First-principles data

At the r2SCAN+rVV10 level, a single Cu adatom at a B step (with a triangular microfacet), with W in every second site of its edge, of Cu(111) (remark: the adatom is partly embedded, or the surface buckles under it; the added element's arrangement is assumed) shows an energy at the lower step edge relative to the terrace of -1.007 eV.